Formula  Symmetry  Case  Theory  Remark  Result
lithium metaphosphate  R3m  -  SevenNet-l3i5+D3(BJ) (machine-learned potential)  -  elastic stiffness c11 49.32 GPa; elastic stiffness c12 24.37 GPa; elastic stiffness c13 -10.21 GPa; elastic stiffness c33 22.36 GPa; elastic stiffness c44 -4.54 GPa
PtNi3Ge4  R3  -  PET-OMat-S (machine-learned potential)  -  elastic stiffness c11 135.8 GPa; elastic stiffness c12 136.8 GPa; elastic stiffness c13 122.1 GPa; elastic stiffness c33 153.8 GPa; elastic stiffness c44 21.30 GPa
lanthanum lutetium oxide  P3m1  -  DFT-PBE  doubtful: the cell is unstable against strain in DFT  elastic stiffness c11 205.4 GPa; elastic stiffness c12 141.2 GPa; elastic stiffness c13 77.29 GPa; elastic stiffness c33 141.7 GPa; elastic stiffness c44 62.29 GPa
elemental ruthenium  Im-3m  -  DFT-PBE  doubtful: the cell is unstable against strain in DFT  elastic stiffness c11 51.17 GPa; elastic stiffness c12 397.6 GPa; elastic stiffness c44 178.3 GPa
zirconium silicon selenide  P4/nmm  on the lattice of ZrSiTe  DFT (LDA)  doubtful  elastic stiffness c11 178.3 GPa; elastic stiffness c12 24.67 GPa; elastic stiffness c13 27.94 GPa; elastic stiffness c33 -27.83 GPa; elastic stiffness c44 51.98 GPa
CsCl-type SiCo  -  -  DFT-PBEsol  doubtful: the cell is unstable against strain in DFT  elastic stiffness c11 196.8 GPa; elastic stiffness c12 243.7 GPa; elastic stiffness c44 80.13 GPa
NbZrO4  P-4m2  -  MACE-MPA-0 (machine-learned potential)  -  elastic stiffness c11 314.8 GPa; elastic stiffness c12 225.0 GPa; elastic stiffness c13 83.54 GPa; elastic stiffness c33 280.6 GPa; elastic stiffness c44 -36.00 GPa
titanium(IV) oxide  P42/nmc  -  MACE-MPA-0 (machine-learned potential)  doubtful: the cell is unstable against strain in DFT  elastic stiffness c11 51.63 GPa; elastic stiffness c12 420.3 GPa; elastic stiffness c13 36.59 GPa; elastic stiffness c33 83.27 GPa; elastic stiffness c44 -153.3 GPa
CaSrPt2O6  P-6m2  -  DFT-PBEsol  doubtful: the cell is unstable against strain in DFT  elastic stiffness c11 153.6 GPa; elastic stiffness c12 62.62 GPa; elastic stiffness c13 51.99 GPa; elastic stiffness c33 244.0 GPa; elastic stiffness c44 -36.72 GPa
TaSTe  F-43m  -  PET-MAD-S 1.6 (machine-learned potential)  doubtful: the cell is unstable against strain in DFT  elastic stiffness c11 53.85 GPa; elastic stiffness c12 38.93 GPa; elastic stiffness c44 -1.86 GPa
ordered BaZr0.5Ti0.5Se3  P-3m1  -  PET-OMAD-S (machine-learned potential)  -  elastic stiffness c11 76.00 GPa; elastic stiffness c12 29.87 GPa; elastic stiffness c13 15.10 GPa; elastic stiffness c33 82.76 GPa; elastic stiffness c44 -4.64 GPa
NdNiAuSi3  P-6m2  -  MACE-MPA-0 (machine-learned potential)  -  elastic stiffness c11 66.93 GPa; elastic stiffness c12 156.8 GPa; elastic stiffness c13 86.45 GPa; elastic stiffness c33 230.9 GPa; elastic stiffness c44 18.81 GPa
In2BP2As  P3m1  -  MACE-MPA-0 (machine-learned potential)  -  elastic stiffness c11 60.46 GPa; elastic stiffness c12 74.53 GPa; elastic stiffness c13 52.84 GPa; elastic stiffness c33 145.3 GPa; elastic stiffness c44 15.65 GPa
LiAgB2C2  P-3m1  -  MACE-MPA-0 (machine-learned potential)  -  elastic stiffness c11 410.1 GPa; elastic stiffness c12 117.5 GPa; elastic stiffness c13 21.85 GPa; elastic stiffness c33 64.62 GPa; elastic stiffness c44 -13.18 GPa
cubic tungstia  -  on the lattice of ReO3  DFT-PBE  doubtful  elastic stiffness c11 715.5 GPa; Voigt-Reuss-Hill Poisson ratio ν_VRH 0.293; v_L (polycrystal) 7.989 km/s
Pt2Bi  P4/nmm  -  SevenNet-l3i5 (machine-learned potential)  doubtful: it relaxed to a cell whose proportions differ from the given one's by over 8%  elastic stiffness c11 98.83 GPa; elastic stiffness c12 142.9 GPa; elastic stiffness c13 125.2 GPa; elastic stiffness c33 179.5 GPa; elastic stiffness c44 21.52 GPa
SnGeCO  P3m1  -  SevenNet-0 (machine-learned potential)  -  elastic stiffness c11 -37.89 GPa; elastic stiffness c12 317.9 GPa; elastic stiffness c13 79.86 GPa; elastic stiffness c33 144.5 GPa; elastic stiffness c44 -270.7 GPa
AgAuO  P4/mmm  -  SevenNet-0 (machine-learned potential)  -  elastic stiffness c11 90.82 GPa; elastic stiffness c12 90.68 GPa; elastic stiffness c13 -7.41 GPa; elastic stiffness c33 253.8 GPa; elastic stiffness c44 5.59 GPa
body-centered cubic titanium  -  -  GFN1-xTB (tight binding)  doubtful: the cell is unstable against strain in DFT  elastic stiffness c11 106.8 GPa; elastic stiffness c12 150.6 GPa; elastic stiffness c44 93.10 GPa
NiPd  Pm-3m  -  SevenNet-l3i5 (machine-learned potential)  doubtful: the cell is unstable against strain in DFT  elastic stiffness c11 133.4 GPa; elastic stiffness c12 165.5 GPa; elastic stiffness c44 94.37 GPa
dilithium oxide  Pn-3m  -  revPBE  doubtful: the cell is unstable against strain in DFT  elastic stiffness c11 48.31 GPa; elastic stiffness c12 50.67 GPa; elastic stiffness c44 36.27 GPa
ordered Ru3Ge0.5Sn0.5  R-3m  -  PET-OMat-S (machine-learned potential)  -  elastic stiffness c11 361.9 GPa; elastic stiffness c12 214.3 GPa; elastic stiffness c13 126.5 GPa; elastic stiffness c33 300.1 GPa; elastic stiffness c44 -4.51 GPa
ScPtAgGa  F-43m  -  MACE-MPA-0 (machine-learned potential)  -  elastic stiffness c11 92.38 GPa; elastic stiffness c12 109.0 GPa; elastic stiffness c44 20.59 GPa
ordered AlIn0.5Ga0.5O3  P-6m2  -  SevenNet-0+D3(BJ) (machine-learned potential)  -  elastic stiffness c11 247.9 GPa; elastic stiffness c12 258.8 GPa; elastic stiffness c13 92.53 GPa; elastic stiffness c33 265.8 GPa; elastic stiffness c44 67.68 GPa